Computed values

SrPtZn in P-62m, (10-10) surface, 6.3 Å film by GGA-PBEsol => surface energy 0.9 J/m2
Ba4Ga2O in P2_1/m, Al incorporated on the Ga sublattice (7-fold site), 1 in 8 by r²SCAN => substitution energy 0.5 eV
Ir3Ni in P4/mmm by HISS => calculated band gap 0.0 eV
SrAg2Al2 in I4/mmm by GGA-PBEsol => elastic constant C33 93.08 GPa, elastic constant C44 31.68 GPa, Poisson's ratio (Hill average) 0.331, longitudinal speed of sound in a polycrystal 4.228 km/s, transverse speed of sound in a polycrystal 2.126 km/s, elastic Debye temperature 255.1 K
MgVO3 in Cmcm, Cd substituting for V, 1 in 8 by r²SCAN+rVV10 (remark: doubtful) => calculated widest gap near the Fermi level 1.248 eV
SrGeTeO6 in P312, (11-20) surface, 5.1 Å film by GGA-PBEsol => calculated smallest direct gap 1.927 eV
(001)-oriented La3GeS2 surface in Immm, 18.8 Å film by DFT-LDA => density of states within about 0.2 eV of the Fermi level 0.384 states/eV per atom
(10-10)-oriented Ca3Pd2In3Ge surface in P-62m, 19.7 Å film by r²SCAN => calculated band gap 0.0 eV
(110)-oriented Zr2NbBi surface in P4/mmm, 10.4 Å film by HSE => density of states within about 0.2 eV of the Fermi level 0.608 states/eV per atom
MgCd2HgTe4 in I-42m, Ga incorporated on the Hg sublattice, 1 in 4 by r²SCAN+D3(BJ)-ATM (remark: doubtful) => substitution energy 0.4 eV
TiIrZn2 in F-43m, (110) surface, 8.6 Å film by HSE (remark: doubtful: the cells may differ in a second way, such as a distortion that only some of them made, so their differences needn't come from the stated change) => work function 4.3 eV
ScAgSnS4 in Imma by r²SCAN => bulk modulus 71 GPa
orthorhombic YFeO3 by GGA-PBEsol => energy of formation -2.5 eV/atom
(100)-oriented Zr2PdAl2 surface in P4/mbm, 12.9 Å film by HSE12 (remark: doubtful: it includes the strain energy of another functional's geometry) => surface energy 2.1 J/m2
(110)-oriented Sc2O surface in I4_1/amd, 10.8 Å film by HSE (remark: doubtful: it includes the strain energy of another functional's geometry) => surface energy 1.7 J/m2
(100)-oriented LaRhGa surface in P4/nmm, 6.4 Å film by r²SCAN => mean distance to the nearest neighbour 2.656 Å, distance between the film's outermost nuclei 4.667 Å, shortest distance between two atoms 2.515 Å